CoZr8KTe4 (space group I-4, tetragonal)
functional: the learned potential PET-OMATPES, at its own relaxed structure and not DFT's
MLIP-relaxed volume: 29.15 Å³ per atom
MLFF-predicted E_form after MLFF relaxation: -0.598 eV atom⁻¹
machine-learned force field energy above the hull of competing phases at MLFF-optimised geometries: 182 meV per atom